DFT results

| Formula | System | Functional | Binding energy of the complex (energy cost of separating the pair) for V<sub>O</sub><sup>••</sup> + V<sub>O</sub><sup>••</sup> → (V<sub>O</sub>–V<sub>O</sub>)<sup>••••</sup> [eV] | Binding energy of the complex (energy cost of separating the pair) for V<sub>O</sub><sup>•</sup> + V<sub>O</sub><sup>•</sup> → (V<sub>O</sub>–V<sub>O</sub>)<sup>••</sup> [eV] | Binding energy of the complex (energy cost of separating the pair) for V<sub>O</sub><sup>×</sup> + V<sub>O</sub><sup>•</sup> → (V<sub>O</sub>–V<sub>O</sub>)<sup>•</sup> [eV] | Binding energy of the complex (energy cost of separating the pair) for V<sub>O</sub><sup>×</sup> + V<sub>O</sub><sup>×</sup> → (V<sub>O</sub>–V<sub>O</sub>)<sup>×</sup> [eV] |
|---|---|---|---|---|---|---|
| rhombohedral perovskite LaAlO<sub>3</sub> | oxygen divacancy (V<sub>O</sub>–V<sub>O</sub>) | r²SCAN | -0.29 | -0.04 | 0.30 | 0.28 |